Calculated properties

| Formula | Symmetry | Case | Method | Remark | Result | expt. |
|---|---|---|---|---|---|---|
| La2Pd5Zn5 | Pmmm | - | r2SCAN meta-GGA | - | cell volume per atom 18.1 A^3/atom | - |
| rhombohedral W2PbTl2O8 | R-3m, #166 | (0001) face | HSE06, as a correction to r2SCAN+rVV10 | the crystal distorts in a learned potential | ionization potential from the HSE06 hybrid functional 6.03 eV; electron affinity (EA) from the HSE06 hybrid functional 1.55 eV | - |
| tetragonal Al2GeSe | I-42d, #122 | - | HSE06+D3 | - | cell volume per atom 22.9 A^3/atom | - |
| orthorhombic SnZrO4 | Cmmm, #65 | - | r2SCAN meta-GGA | no self-trapped carrier was found | energy gain on self-trapping of an excess electron 0.00 eV; self-trapping energy E_ST of an electron polaron on a metal or metalloid atom 0.00 eV | - |
| hexagonal Al2ScCON | P63mc, #186 | (10-10) face | r2SCAN meta-GGA | - | E_surf 1.95 J/m² | - |
| orthorhombic NiGdGe3 | Cmmm, #65 | face: (0 1 0) | r2SCAN meta-GGA | - | minimum surface energy among terminations of the (010) plane 1.14 J/m² | - |
| orthorhombic PtZr2Si2 | Immm, #71 | - | r2SCAN meta-GGA | - | heat of formation -1.10 eV/atom | - |
| hexagonal Ga2Mo2C | P63/mmc, #194 | - | r2SCAN meta-GGA | - | elongation of the equilibrium morphology 1.26; particle flatness (Wulff model) 1; Wulff area fraction of the main facet family 43 %; weighted surface energy γ̄ (Wulff shape) 1.74 J/m²; formation energy ΔE_f for a 5 nm crystallite 0.057 eV/atom; particle sphericity from the Wulff construction 0.90 | - |
| monoclinic PdBe7Ag16Ge8S32 | C2, #5 | - | r2SCAN meta-GGA | - | largest site-resolved magnetic moment 0.77 μ_B; μ_0M_s 0.00 T; min(E_non-FM) − E_FM -1 meV per magnetic atom | - |
| rhombohedral PtNi8Ca3 | R-3m, #166 | - | r2SCAN meta-GGA | - | shear modulus 55 GPa; Young's modulus (Y) 144 GPa | - |
| tetragonal GaMg2AgTe4 | I-42m, #121 | Li at the Mg position | the study of a defect (r2SCAN+rVV10, against HSE06's band edges, with one trapped carrier's self-interaction removed) | - | defect formation energy for a midgap Fermi level, minimized over the allowed atomic chemical potentials 0.06 eV | - |
| monoclinic Al2Cu2Se3S | C2, #5 | - | HSE06 hybrid DFT | - | computed band gap E_g 2.46 eV | - |
| zinc blende gallium bismuthide | - | - | r2SCAN meta-GGA | - | cell volume per atom 32.1 A^3/atom | - |
| cubic Zn4Te3Se | P-43m, #215 | P at an interstitial site | r2SCAN+rVV10 | - | E_bind (single P interstitial) -2.45 eV; relaxation volume of one P interstitial 29.0 Å3; M_tot(host cell + one P atom) − M_tot(host cell) 1 μ_B | - |
| Th2S3-type titanium(III) oxide | - | - | r2SCAN meta-GGA | - | ρ_calc 5.30 g/cm^3; decomposition energy ΔE_d (compound minus competing phases) -20 meV/atom; cohesive energy (E_coh) 6.74 eV/atom | Ti2O3 (R-3c): cohesive energy = 6.641 eV per atom (heats of formation); Ti2O3 (corundum, R-3c): density = 4486 kg/m³ (calculated density) |
| triclinic W7FeY16O48 | P1, #1 | - | r2SCAN meta-GGA | - | ρ_calc 6.31 g/cm^3; decomposition energy ΔE_d (compound minus competing phases) 24 meV/atom; cohesive energy (E_coh) 6.86 eV/atom | - |
| orthorhombic CuBa4 | Cmce, #64 | - | r2SCAN meta-GGA | - | shear modulus 6 GPa; Young's modulus (Y) 16 GPa | - |
| PtCd2In | P63/mmc | (21-30) surface | RPBE | - | work function Φ 4.00 eV | - |
| cubic ZnRuNb6 | Pm-3, #200 | (201) face | r2SCAN meta-GGA | - | work function Φ 4.12 eV | - |
| tetragonal AlBe3Ni4 | P4/mmm, #123 | - | r2SCAN+rVV10 | - | cell volume per atom 9.5 A^3/atom | - |
| orthorhombic BeCdS2 | Pna21, #33 | - | HSE06 hybrid DFT | - | computed band gap E_g 3.63 eV | - |
| orthorhombic Cu4Pr3Si4 | Immm, #71 | - | r2SCAN meta-GGA | - | ρ_calc 6.46 g/cm^3; decomposition energy ΔE_d (compound minus competing phases) 76 meV/atom; density of states at the Fermi level 0.23 per eV per atom | - |
| 4H-silicon carbide | P63mc, #186 | - | DD-RSH-CAM | - | computed smallest vertical gap relative to the band gap E_g, both from DD-RSH-CAM 1.24 eV | - |
| Y10C3Bi4 | I4/mmm | - | r2SCAN meta-GGA | - | ρ_calc 6.90 g/cm^3; decomposition energy ΔE_d (compound minus competing phases) 12 meV/atom; cohesive energy (E_coh) 5.05 eV/atom; density of states at the Fermi level 0.61 per eV per atom | - |